Computed values

WAu (Cmme, no. 67) was studied in PET-MAD-S 1.6 (machine-learned potential), where its wavenumber of the lowest-lying optical phonon at the Brillouin zone centre (negative if imaginary) equals -31.04 cm-1. 3R-MoS2 (R3m, no. 160) (under 4 GPa) was studied in PET-MAD-S 1.6+D3(BJ) (machine-learned potential), where its wavenumber of the lowest-lying optical phonon at the Brillouin zone centre (negative if imaginary) equals 274.3 cm-1. In the lab, Rb3MoO3F3 (phase not stated) shows a refractive index of 1.583 (at 589 nm). Within r²SCAN, Rb3MoO3F3 (R3) is found to have a wavenumber of the lowest-lying optical phonon at the Brillouin zone centre (negative if imaginary) of 59.65 cm-1, a one-third of the trace of the high-frequency dielectric tensor of 2.446, a n_avg (long-wavelength limit, mean over directions) of 1.564 and a double refraction (n_e − n_o) of -0.064. CdZn3Se2Te2 (Pm) was studied in Stillinger-Weber (force field), where its wavenumber of the lowest-lying optical phonon at the Brillouin zone centre (negative if imaginary) equals 67.52 cm-1. Within r²SCAN, Rb2PdF2Br2 (Pmm2, no. 25) (same cell size and shape as Rb2PdF2Cl2) is found to have a wavenumber of the lowest-lying optical phonon at the Brillouin zone centre (negative if imaginary) of 54.23 cm-1, a one-third of the trace of the high-frequency dielectric tensor of 2.913 and a n_avg (long-wavelength limit, mean over directions) of 1.707. Within HSE, CsRbSn2F6 (Amm2, no. 38) is found to have a wavenumber of the lowest-lying optical phonon at the Brillouin zone centre (negative if imaginary) of 17.04 cm-1. Within GGA-PBEsol, ZrNbRe2 (P4/mmm, no. 123) is found to have a wavenumber of the lowest-lying optical phonon at the Brillouin zone centre (negative if imaginary) of 126.4 cm-1. Within r²SCAN, C15 NbCr2 (Fd-3m, no. 227) (under uniaxial strain of -2.4% in the [110] direction) is found to have a wavenumber of the lowest-lying optical phonon at the Brillouin zone centre (negative if imaginary) of 195.2 cm-1. Within HISS, NiAg2In (I4/mmm, no. 139) (same cell size and shape as AuAg2In) (remark: doubtful) is found to have a wavenumber of the lowest-lying optical phonon at the Brillouin zone centre (negative if imaginary) of -116.9 cm-1. Cu2ZnSiS2Se2 (Fmm2) (-3% biaxial strain in the (001) plane) was studied in MACE-MPA-0 (machine-learned potential), where its wavenumber of the lowest-lying optical phonon at the Brillouin zone centre (negative if imaginary) equals 70.39 cm-1. RbKLi2Se2 (P4mm) (+3% biaxial strain in the (110) plane) was studied in r²SCAN, where its wavenumber of the lowest-lying optical phonon at the Brillouin zone centre (negative if imaginary) equals 67.95 cm-1, its one-third of the trace of the high-frequency dielectric tensor equals 3.692 and its n_avg (long-wavelength limit, mean over directions) equals 1.921. Within r²SCAN+D3(BJ), Mo2SeTe3 (Pm) (-1.5% uniaxial strain along [100]) is found to have a wavenumber of the lowest-lying optical phonon at the Brillouin zone centre (negative if imaginary) of 99.85 cm-1. Within r²SCAN, NiPt (R-3m, no. 166) ((10-10) plane strained biaxially by +0.75%) is found to have a wavenumber of the lowest-lying optical phonon at the Brillouin zone centre (negative if imaginary) of 126.9 cm-1. Within r²SCAN, FrCoF6 (R-3, no. 148) is found to have a wavenumber of the lowest-lying optical phonon at the Brillouin zone centre (negative if imaginary) of -123.4 cm-1. Within r²SCAN, Ba2SnTe3 (P-3m1, no. 164) is found to have a wavenumber of the lowest-lying optical phonon at the Brillouin zone centre (negative if imaginary) of 22.71 cm-1. Within r²SCAN, InGaBi2O8 (P-1, no. 2) is found to have a wavenumber of the lowest-lying optical phonon at the Brillouin zone centre (negative if imaginary) of 82.04 cm-1.